Calculated properties

Within HSE06+SOC, holes in NH$_4$LiPO$_3$F (P2$_1$/c) (remark: The holes are so heavy that they may hop rather than move in bands, which the calculation assumes) is found to have a Seebeck coefficient at 600 K and a carrier concentration of 1e+18 cm⁻³ of 874 uV/K, a Seebeck coefficient at 600 K and a carrier concentration of 1e+19 cm⁻³ of 675 uV/K, a Seebeck coefficient at 600 K and a carrier concentration of 1e+20 cm⁻³ of 477 uV/K and a Seebeck coefficient at 600 K and a carrier concentration of 1e+21 cm⁻³ of 278 uV/K.
Within r2SCAN+SOC, electrons in Ca2MgMoO6 (P21/c) is found to have a Seebeck coefficient at 600 K and a carrier concentration of 1e+18 cm⁻³ of -758 uV/K, a Seebeck coefficient at 600 K and a carrier concentration of 1e+19 cm⁻³ of -559 uV/K, a Seebeck coefficient at 600 K and a carrier concentration of 1e+20 cm⁻³ of -364 uV/K and a Seebeck coefficient at 600 K and a carrier concentration of 1e+21 cm⁻³ of -183 uV/K.
Holes in Sr2Bi2O2Se3 (C2/m) was studied in HSE06+SOC, where its Seebeck coefficient at 600 K and a carrier concentration of 1e+18 cm⁻³ equals 548 uV/K, its Seebeck coefficient at 600 K and a carrier concentration of 1e+19 cm⁻³ equals 353 uV/K, its Seebeck coefficient at 600 K and a carrier concentration of 1e+20 cm⁻³ equals 185 uV/K and its Seebeck coefficient at 600 K and a carrier concentration of 1e+21 cm⁻³ equals 64 uV/K.
Within HSE06+SOC, electron transport in SrSe$_2$O$_5$ (P$\bar{1}$) is found to have a Seebeck coefficient at 600 K and a carrier concentration of 1e+18 cm⁻³ of -701 uV/K, a Seebeck coefficient at 600 K and a carrier concentration of 1e+19 cm⁻³ of -503 uV/K, a Seebeck coefficient at 600 K and a carrier concentration of 1e+20 cm⁻³ of -305 uV/K and a Seebeck coefficient at 600 K and a carrier concentration of 1e+21 cm⁻³ of -114 uV/K.
Within r2SCAN+SOC, electrons in HfZr2Pd4As4 (Pm) (remark: The undoped crystal's own electrons and holes change the coefficient by 10 μV/K or more up to 10²¹ per cm³ at 300 K, up to 10²¹ at 600 K and up to 10²¹ at 900 K, and the second set's often at heavier doping and lower temperature too. Those values, of which some even have their sign reversed, hang on the overlap, and on giving electrons and holes the same relaxation time. r2SCAN can close a real gap. HSE06 gives these bands no gap) is found to have a Seebeck coefficient at 600 K and a carrier concentration of 1e+18 cm⁻³ of 2 uV/K, a Seebeck coefficient at 600 K and a carrier concentration of 1e+19 cm⁻³ of 1 uV/K, a Seebeck coefficient at 600 K and a carrier concentration of 1e+20 cm⁻³ of -5 uV/K and a Seebeck coefficient at 600 K and a carrier concentration of 1e+21 cm⁻³ of -33 uV/K.
Electron transport in Sr$_3$AgSbO$_6$ (R$\bar{3}$c) was studied in r2SCAN+SOC, where its Seebeck coefficient at 600 K and a carrier concentration of 1e+18 cm⁻³ equals -462 uV/K, its Seebeck coefficient at 600 K and a carrier concentration of 1e+19 cm⁻³ equals -268 uV/K and its Seebeck coefficient at 600 K and a carrier concentration of 1e+20 cm⁻³ equals -103 uV/K.
Within r2SCAN+SOC, holes in Mg$_2$CdO$_3$ (Cc) is found to have a Seebeck coefficient at 600 K and a carrier concentration of 1e+18 cm⁻³ of 811 uV/K, a Seebeck coefficient at 600 K and a carrier concentration of 1e+19 cm⁻³ of 612 uV/K, a Seebeck coefficient at 600 K and a carrier concentration of 1e+20 cm⁻³ of 414 uV/K and a Seebeck coefficient at 600 K and a carrier concentration of 1e+21 cm⁻³ of 219 uV/K.
Within r2SCAN+SOC, holes in YbAuBi (P6$_3$mc) (remark: The undoped crystal's own electrons and holes change the coefficient by 10 μV/K or more up to 10²¹ per cm³ at 300 K, up to 10²¹ at 600 K and up to 10²¹ at 900 K, and the second set's often at heavier doping and lower temperature too. Those values, of which some even have their sign reversed, hang on the overlap, and on giving electrons and holes the same relaxation time. r2SCAN can close a real gap) is found to have a Seebeck coefficient at 600 K and a carrier concentration of 1e+18 cm⁻³ of -105 uV/K, a Seebeck coefficient at 600 K and a carrier concentration of 1e+19 cm⁻³ of -106 uV/K, a Seebeck coefficient at 600 K and a carrier concentration of 1e+20 cm⁻³ of -107 uV/K and a Seebeck coefficient at 600 K and a carrier concentration of 1e+21 cm⁻³ of -117 uV/K.
Electron transport in C$_2$H$_6$KN$_4$O$_4$P (Fdd2) was studied in r2SCAN+SOC (remark: The electrons are so heavy that they may hop rather than move in bands, which the calculation assumes), where its Seebeck coefficient at 600 K and a carrier concentration of 1e+18 cm⁻³ equals -832 uV/K, its Seebeck coefficient at 600 K and a carrier concentration of 1e+19 cm⁻³ equals -634 uV/K, its Seebeck coefficient at 600 K and a carrier concentration of 1e+20 cm⁻³ equals -436 uV/K and its Seebeck coefficient at 600 K and a carrier concentration of 1e+21 cm⁻³ equals -236 uV/K.
Electrons in GaGeS (R-3m) was studied in r2SCAN+SOC (remark: The undoped crystal's own electrons and holes change the coefficient by 10 μV/K or more up to 10¹⁸ per cm³ at 600 K and up to 10¹⁹ at 900 K, and the second set's often at heavier doping and lower temperature too. Those values hang on the gap, and on giving electrons and holes the same relaxation time. r2SCAN usually makes a gap too narrow. HSE06 gives these bands a gap of 0.67 eV), where its Seebeck coefficient at 600 K and a carrier concentration of 1e+18 cm⁻³ equals -242 uV/K, its Seebeck coefficient at 600 K and a carrier concentration of 1e+19 cm⁻³ equals -179 uV/K and its Seebeck coefficient at 600 K and a carrier concentration of 1e+20 cm⁻³ equals -80 uV/K.
Within r2SCAN+SOC, electron transport in Ag$_2$MgGeS$_4$ (I$\bar{4}$) is found to have a Seebeck coefficient at 600 K and a carrier concentration of 1e+18 cm⁻³ of -398 uV/K, a Seebeck coefficient at 600 K and a carrier concentration of 1e+19 cm⁻³ of -209 uV/K and a Seebeck coefficient at 600 K and a carrier concentration of 1e+20 cm⁻³ of -75 uV/K.
Electron transport in HfS$_2$ (P6$_3$/mmc) was studied in HSE06+SOC, where its Seebeck coefficient at 600 K and a carrier concentration of 1e+18 cm⁻³ equals -636 uV/K, its Seebeck coefficient at 600 K and a carrier concentration of 1e+19 cm⁻³ equals -438 uV/K, its Seebeck coefficient at 600 K and a carrier concentration of 1e+20 cm⁻³ equals -246 uV/K and its Seebeck coefficient at 600 K and a carrier concentration of 1e+21 cm⁻³ equals -92 uV/K.
Holes in Ba$_2$SrAl$_2$As$_4$ (C2/m) was studied in r2SCAN+SOC (remark: The undoped crystal's own electrons and holes change the coefficient by 10 μV/K or more up to 10¹⁸ per cm³ at 600 K and up to 10¹⁹ at 900 K, and the second set's often at heavier doping and lower temperature too. Those values, of which some even have their sign reversed, hang on the gap, and on giving electrons and holes the same relaxation time. r2SCAN usually makes a gap too narrow. HSE06 gives these bands a gap of 0.76 eV), where its Seebeck coefficient at 600 K and a carrier concentration of 1e+18 cm⁻³ equals 402 uV/K, its Seebeck coefficient at 600 K and a carrier concentration of 1e+19 cm⁻³ equals 422 uV/K, its Seebeck coefficient at 600 K and a carrier concentration of 1e+20 cm⁻³ equals 234 uV/K and its Seebeck coefficient at 600 K and a carrier concentration of 1e+21 cm⁻³ equals 76 uV/K.
Holes in SrYCuTeS$_2$ (Cmcm) was studied in r2SCAN+SOC (remark: The undoped crystal's own electrons and holes change the coefficient by 10 μV/K or more up to 10¹⁸ per cm³ at 900 K, and the second set's often at heavier doping and lower temperature too. Those values hang on the gap, and on giving electrons and holes the same relaxation time. r2SCAN usually makes a gap too narrow. HSE06 gives these bands a gap of 1.42 eV), where its Seebeck coefficient at 600 K and a carrier concentration of 1e+18 cm⁻³ equals 593 uV/K, its Seebeck coefficient at 600 K and a carrier concentration of 1e+19 cm⁻³ equals 395 uV/K, its Seebeck coefficient at 600 K and a carrier concentration of 1e+20 cm⁻³ equals 198 uV/K and its Seebeck coefficient at 600 K and a carrier concentration of 1e+21 cm⁻³ equals 44 uV/K.
Holes in CdC$_{10}$N$_2$H$_8$I$_2$ (Cmmm) was studied in HSE06+SOC, where its Seebeck coefficient at 600 K and a carrier concentration of 1e+18 cm⁻³ equals 648 uV/K, its Seebeck coefficient at 600 K and a carrier concentration of 1e+19 cm⁻³ equals 450 uV/K, its Seebeck coefficient at 600 K and a carrier concentration of 1e+20 cm⁻³ equals 250 uV/K and its Seebeck coefficient at 600 K and a carrier concentration of 1e+21 cm⁻³ equals 35 uV/K.
Electron transport in monoclinic Ga$_2$S$_3$ was studied in r2SCAN+SOC, where its Seebeck coefficient at 600 K and a carrier concentration of 1e+18 cm⁻³ equals -439 uV/K, its Seebeck coefficient at 600 K and a carrier concentration of 1e+19 cm⁻³ equals -250 uV/K, its Seebeck coefficient at 600 K and a carrier concentration of 1e+20 cm⁻³ equals -130 uV/K and its Seebeck coefficient at 600 K and a carrier concentration of 1e+21 cm⁻³ equals -70 uV/K.